Calculated properties

[r2SCAN+SOC] intermetallic Mg₆Ag₂Pd in P3̄m1, No. 164: formation energy = -0.25 eV/atom
[r²SCAN] intermetallic Au₂In in I4/mmm, No. 139: formation energy = -0.18 eV/atom
[PBEsol] Ca₆SSe₃Te₂ in C2/m, No. 12: formation energy = -1.92 eV/atom
[rMS-RPBEl] lithium lanthanum bismuth telluride (Li₂LaBiTe₄) in P2/m, No. 10: formation energy = -0.96 eV/atom
[revTPSS] sodium gallium tin oxide (NaGaSnO₄) in I4̄, No. 82 (remark: doubtful: it includes the strain energy of another functional's geometry): formation energy = -1.63 eV/atom
[r2SCAN+SOC] intermetallic Hf₂RuPd in Fm3̄m, No. 225: formation energy = -0.70 eV/atom
[LDA] MgZn2S3 in P3m1 (remark: doubtful: it includes the strain energy of another functional's geometry): formation energy = -1.08 eV/atom
[r2SCAN+D3(BJ)] barium strontium zirconium oxide (Ba₅SrZrO₈) in Immm, No. 71: formation energy = -3.06 eV/atom
[PET-OMAD-S (machine-learned potential)] VTa4 in R-3m: formation energy = 0.03 eV/atom
[r2SCAN+D4] Al₃In₅As₄Sb₄ in R3m, No. 160: formation energy = -0.30 eV/atom
[r2SCAN+rVV10] In₃Hg₂CdSb₃Se₃ in Cm, No. 8: formation energy = -0.30 eV/atom
[PBEsol] ordered Ga₀.₇₅Al₀.₂₅Sb in P3m1, No. 156: formation energy = -0.11 eV/atom
[r²SCAN] Hg₄MgSe₄Te in I4̄m2, No. 119: formation energy = -0.47 eV/atom
[LDA] titanium tantalum aluminum carbide (TiTa₂AlC₂) in P6₃/mmc, No. 194 (remark: doubtful: it includes the strain energy of another functional's geometry): formation energy = -0.74 eV/atom
[PBEsol] CaSnS2 in P4/nmm: formation energy = -1.33 eV/atom
[r²SCAN] tin carbide (Sn₅C₃) in I4̄2m, No. 121: formation energy = 0.84 eV/atom